DFT results

ZnAlAsS (R3m, No. 160); DFT (r2SCAN); binding energy of a hydrogen-like donor 30.4 meV; orbital radius of a hydrogen-like donor 24.2 Å; static permittivity that screens a point charge 9.8
K2PbIn2O6 (Cmcm, No. 63); DFT (r2SCAN); binding energy of a hydrogen-like donor 98.5 meV; orbital radius of a hydrogen-like donor 8.6 Å; static permittivity that screens a point charge 8.7